RPBE on rescaled r2SCAN geometries run on Ru in P63/mmc, free-standing 0.94 nm diameter [2-1-10] nanowire, 14 atoms per repeat (remark: this method missed its lab check on elements' work functions) finished: workfunction ϕ = 4.45 eV
rev-vdW-DF2 run on cyclopentadienyl on the Co(0001) surface, surface cell area 1.33 nm² (remark: at best metastable in rev-vdW-DF2) finished: work function for an areal density of 3.8 adsorbates per nm² = 3.88 eV, average QTAIM (Bader) charge per adsorbate at 3.8 nm⁻² = -0.54 e
RPBE on rescaled r2SCAN geometries run on TiN in Fm-3m, #225, free-standing (100) slab, 1.91 nm thick,, 9-atomic-layer-thick film (remark: this method missed its lab check on elements' work functions) finished: workfunction ϕ = 2.78 eV
RPBE on rescaled r2SCAN geometries run on IrSi in Pnma, #62, free-standing [100] nanowire (d = 0.44 nm), 6 atoms/cell, cell formula Ir3Si3 (remark: this method missed its lab check on elements' work functions; partly reconstructed from the ideal cut; counted from a Fermi level inside its gap) finished: workfunction ϕ = 4.46 eV
rev-vdW-DF2 run on an adlayer of N(CH3)2 on Si/Ti-terminated C54-TiSi2(131) (axes a < b < c), 1.11 nm² cell finished: work function for an areal density of 0.9 adsorbates per nm² = 4.17 eV, average QTAIM (Bader) charge per adsorbate at 0.9 nm⁻² = -0.43 e, work function for an areal density of 1.8 adsorbates per nm² = 4.04 eV, average QTAIM (Bader) charge per adsorbate at 1.8 nm⁻² = -0.44 e, work function for an areal density of 2.7 adsorbates per nm² = 3.96 eV, average QTAIM (Bader) charge per adsorbate at 2.7 nm⁻² = -0.45 e
r2SCAN+rVV10 run on one Y atom on free-standing graphene with a six-atom hole (one ring) whose 6 rim atoms are replaced by N, where it lands, in a periodic sheet of 66 atoms finished: adatom-side work function = 3.86 eV
rev-vdW-DF2 run on iridium (111) substrate carrying an adsorbed layer of atomic zinc, surface cell area 1.03 nm² (remark: lies above a mixture of thinner and denser layers in rev-vdW-DF2) finished: work function for an areal density of 9.7 adsorbates per nm² = 4.64 eV, average QTAIM (Bader) charge per adsorbate at 9.7 nm⁻² = 0.23 e, work function for an areal density of 11.6 adsorbates per nm² = 4.67 eV, average QTAIM (Bader) charge per adsorbate at 11.6 nm⁻² = 0.22 e, work function for an areal density of 13.6 adsorbates per nm² = 4.72 eV, average QTAIM (Bader) charge per adsorbate at 13.6 nm⁻² = 0.20 e
RPBE//r2SCAN+rVV10 run on initially clean W(110) after adsorption of 10.6 F atoms per nm², 0.85 nm² surface cell (remark: r2SCAN+rVV10 missed its lab check on level shifts) finished: electronic work function = 5.30 eV, Φ(modified) − Φ(unmodified) = 0.65 eV
rev-vdW-DF2 run on adsorbed CO layer on Mo–N-terminated β-phase Mo2N(001), surface cell area 1.08 nm² finished: work function for an areal density of 0.9 adsorbates per nm² = 4.50 eV, average QTAIM (Bader) charge per adsorbate at 0.9 nm⁻² = -1.09 e, work function for an areal density of 3.7 adsorbates per nm² = 5.08 eV, average QTAIM (Bader) charge per adsorbate at 3.7 nm⁻² = -1.15 e, work function for an areal density of 5.6 adsorbates per nm² = 5.19 eV, average QTAIM (Bader) charge per adsorbate at 5.6 nm⁻² = -1.21 e
r2SCAN+rVV10 run on initially clean Al(110) after adsorption of 1.1 S atoms per nm², 0.90 nm² surface cell (remark: this method missed its lab check on level shifts) finished: electronic work function = 4.54 eV, Φ(modified) − Φ(unmodified) = 0.36 eV
r2SCAN+rVV10 run on coherently strained Au on Os(0001), 3 ML film finished: electronic work function (EWF) = 5.44 eV, shortest distance between the first layer and substrate Os atoms = 2.89 Å, q_Bader per atom (first layer) = -0.08 e, unsigned Hirshfeld spin moment per atom in the outermost layer = 0.00 Bohr magnetons, first moment of the top layer's d-projected DOS relative to EF = -3.82 eV
PBEsol on rescaled r2SCAN geometries run on NiSi in Pnma, #62, free-standing (100) slab, 0.77 nm thick,, 12 atomic layers thick, terminated on each side by Si 0.87 Å above the next Ni plane before relaxation, ordered top-side F adsorption at 5.4×10¹⁴ atoms/cm² (remark: this method missed its lab check on elements' work functions) finished: average work function of the top and bottom surfaces = 5.40 eV
r2SCAN meta-GGA run on Mo in Im-3m, #229, free-standing [110] nanowire (d = 0.6 nm), 8 atoms per unit cell (remark: this method missed its lab check on elements' work functions; magnetic here, unlike the bulk, perhaps spuriously; counted from a Fermi level inside its gap) finished: workfunction ϕ = 3.96 eV
RPBE//r2SCAN+rVV10 run on initially clean Cu(111) after adsorption of 9.1 F atoms per nm², 0.66 nm² surface cell (remark: r2SCAN+rVV10 missed its lab check on level shifts) finished: electronic work function = 6.47 eV, Φ(modified) − Φ(unmodified) = 1.81 eV
r2SCAN+rVV10 run on pseudomorphic Fe on bare MgO(100), 3 monolayers finished: electronic work function (EWF) = 3.98 eV, shortest distance between the first layer and substrate O atoms = 2.11 Å, q_Bader per atom (first layer) = 0.08 e, unsigned Hirshfeld spin moment per atom in the outermost layer = 3.26 Bohr magnetons, first moment of the top layer's d-projected DOS relative to EF = -1.59 eV
rev-vdW-DF2 run on rhodium (211) substrate carrying an adsorbed layer of atomic aluminum, surface cell area 1.07 nm² finished: work function for an areal density of 7.5 adsorbates per nm² = 4.51 eV, average QTAIM (Bader) charge per adsorbate at 7.5 nm⁻² = 1.27 e, work function for an areal density of 11.2 adsorbates per nm² = 4.43 eV, average QTAIM (Bader) charge per adsorbate at 11.2 nm⁻² = 1.16 e, work function for an areal density of 15.0 adsorbates per nm² = 4.48 eV, average QTAIM (Bader) charge per adsorbate at 15.0 nm⁻² = 1.04 e
PBEsol on rescaled r2SCAN geometries run on MoP in P-6m2, free-standing 1.75 nm thick (0001) film, 11 atomic layers, both faces Mo-terminated, with 5.5 O atoms/nm² adsorbed in an ordered layer on the top face (remark: this method missed its lab check on elements' work functions) finished: average work function of the top and bottom surfaces = 4.50 eV
rev-vdW-DF2 run on an adlayer of iPr-dad on Al/Ni-terminated NiAl(110), 1.64 nm² cell, iPr-dad: 1,4-diisopropyl-1,4-diazabutadiene finished: work function for an areal density of 0.6 adsorbates per nm² = 4.12 eV, average QTAIM (Bader) charge per adsorbate at 0.6 nm⁻² = -1.28 e, work function for an areal density of 1.2 adsorbates per nm² = 3.62 eV, average QTAIM (Bader) charge per adsorbate at 1.2 nm⁻² = -1.31 e, work function for an areal density of 1.8 adsorbates per nm² = 3.29 eV, average QTAIM (Bader) charge per adsorbate at 1.8 nm⁻² = -1.36 e
RPBE//r2SCAN+rVV10 run on initially bare Pt(111), after adsorbing 15.0 O per nm², 0.80 nm² cell (remark: a rebuilt layer, which a real surface needn't reach; r2SCAN+rVV10 missed its lab check on level shifts; r2SCAN+rVV10's magnetism here may be an artefact) finished: electronic work function = 5.87 eV, Φ(modified) − Φ(unmodified) = 0.37 eV
r2SCAN+rVV10 run on epitaxial Ru film lattice-matched in plane to the bare MgO(100) substrate, 2 ML film finished: electronic work function (EWF) = 4.70 eV, shortest distance between the first layer and substrate O atoms = 2.22 Å, q_Bader per atom (first layer) = -0.14 e, unsigned Hirshfeld spin moment per atom in the outermost layer = 1.12 Bohr magnetons, first moment of the top layer's d-projected DOS relative to EF = -1.57 eV
rev-vdW-DF2 run on an adlayer of CO on Ru/Si-terminated CsCl-type RuSi(110), 0.97 nm² cell finished: work function for an areal density of 12.3 adsorbates per nm² = 5.69 eV, average QTAIM (Bader) charge per adsorbate at 12.3 nm⁻² = -0.29 e
r2SCAN meta-GGA run on RuAl in Pm-3m, free-standing 0.96 nm diameter [111] nanowire, 28 atoms per repeat, as Al14Ru14 (remark: this method missed its lab check on elements' work functions; magnetic here, unlike the bulk, perhaps spuriously) finished: workfunction ϕ = 4.52 eV
rev-vdW-DF2 run on adsorbed layer of N atoms on Si-terminated CoSi2(111), surface cell area 1.12 nm² (remark: the surface itself rearranges; at best metastable in rev-vdW-DF2; lies above a mixture of thinner and denser layers in rev-vdW-DF2) finished: work function for an areal density of 5.4 adsorbates per nm² = 5.10 eV, average QTAIM (Bader) charge per adsorbate at 5.4 nm⁻² = -1.95 e
rev-vdW-DF2 run on adlayer of Me-amd on Sc/Si-terminated ScSi(010) (axes c < a < b), 1.6 nm² cell, Me-amd: N,N'-dimethylacetamidinate (remark: a forced packing, past saturation; the program warned about an electronic state; may be far too high, as forms that rebuild the surface were set aside) finished: work function for an areal density of 5.0 adsorbates per nm² = 2.88 eV, average QTAIM (Bader) charge per adsorbate at 5.0 nm⁻² = -0.72 e